Computed values

TaIrCuIn [F-43m] by PET-OMat-S (machine-learned potential) => formation energy -0.18 eV atom⁻¹
In5SbAlP7 [R3m] by SG4 (remark: doubtful: it includes the strain energy of another functional's geometry) => formation energy -0.06 eV atom⁻¹
HfTaGe [I4/mmm] by MS2 (remark: doubtful: it includes the strain energy of another functional's geometry) => formation energy -0.62 eV atom⁻¹
Sr2AsBr [R-3m] by SevenNet-l3i5 (machine-learned potential) => formation energy -1.63 eV atom⁻¹
Te7O6F30 [R-3] by r2SCAN+rVV10 => formation energy -2.00 eV atom⁻¹
La3NbO7 [Pnma] by MACE-MPA-0 (machine-learned potential) => formation energy -3.46 eV atom⁻¹
PbCd2Se2Te [P3m1] by LDA => formation energy -0.40 eV atom⁻¹
V2Re2Se5Te3 [P3m1] by TM (remark: doubtful: it includes the strain energy of another functional's geometry) => formation energy -0.32 eV atom⁻¹
Mg3ZnSe3Te [Pm] by r2SCAN => formation energy -1.22 eV atom⁻¹
Mg3CdHfO6 [R3m] by MACE-MPA-0 (machine-learned potential) => formation energy -2.37 eV atom⁻¹
Mg4Bi2N [I4/mmm] by LAK => formation energy -0.33 eV atom⁻¹
CSi5 [P3m1] by LAK (remark: doubtful: it includes the strain energy of another functional's geometry) => formation energy 0.29 eV atom⁻¹
MnFe4Co4Ni [P4mm] by r2SCAN (remark: doubtful: it includes the strain energy of another functional's geometry) => formation energy 0.08 eV atom⁻¹
CoCu3Al6 [P3m1] by PET-OMat-S (machine-learned potential) => formation energy -0.30 eV atom⁻¹
Ta2PdSb3 [P-4m2] by LDA => formation energy -0.18 eV atom⁻¹
Mo4Co2NiRu [Pmm2] by HSE06 (remark: doubtful: it includes the strain energy of another functional's geometry) => formation energy 0.33 eV atom⁻¹